Simulation summary

PBE0@PBE gives neutral silicon on the germanium site (Si_Ge) in orthorhombic ordered Ge0.5Si0.5O2 in No. 65 (periodic cell with 24 atoms) a calculated largest energy gap near the Fermi level of 5.480 eV and a calculated occupied-unoccupied gap of 5.480 eV.
RPBE predicts that the (111) face of bcc Nb (17.9 Å slab) (remark: doubtful: it includes the strain energy of another functional's geometry) has a specific surface energy of 2.28 J m⁻². Measurements on Nb (Im-3m) find a mean surface energy of 2.1 J/m² (high temperature, near melting point).
PBE gives the (11-20) face of trigonal ordered Ga0.5Al0.5As in No. 156 (4.0 Å slab) an E_vac − E_VBM of 5.61 eV.
PBE predicts that silicon at the aluminum position (Si_Al) in rhombohedral ordered In0.5Al0.5Sb in No. 160 (doped with 14.3% silicon) has a unit-cell edge length a of 4.555 angstrom, a unit cell dimension c of 22.33 angstrom, an average distance from the dopant site to its 4 nearest neighbors of 2.700 angstrom and a volume change per atom of 0.667 %.
PW91 gives the (001) face of cubic CdO in No. 225 (11.6 Å slab) (remark: doubtful) a work function of 4.84 eV.
PBE0@PBE predicts that the (11-20) surface of HfSiC2 in R3m (8.3 Å film) has an E_vac − E_VBM of 4.54 eV.
PET-OMat-S (machine-learned potential) gives In2GaSb3 in P3m1 an elastic stiffness coefficient c44 of 16.51 GPa, a Poisson's ratio from the Hill-averaged bulk and shear moduli of 0.285, a Vickers hardness (empirical model) of 2.841 GPa, a longitudinal sound velocity v_l (polycrystalline) of 3.423 km/s, a transverse wave speed c_T in a polycrystalline solid of 1.876 km/s and a Debye temperature derived from elastic moduli of 191.5 K.
optB88-vdW predicts that the (11-20) surface of NiCu in P-6m2 (7.4 Å film) has a N(E) within ~0.2 eV of E_F of 0.915 states/eV per atom.
PBEsol predicts that the (010) surface of WMo in Cmme (4.4 Å film) has a work function of 4.57 eV.
PBE+D3 predicts that a 2D sheet of rhombohedral Bi2Te2Se in No. 166 (2 layers thick) has an E_vac − E_VBM of 5.09 eV.
PBEsol predicts that C54 TiGe2 in Fddd has an E_f of -0.53 eV atom⁻¹.
PBEsol predicts that the (10-10) surface of CdAl in R-3m (6.0 Å film) (remark: doubtful) has a N(E) within ~0.2 eV of E_F of 0.498 states/eV per atom.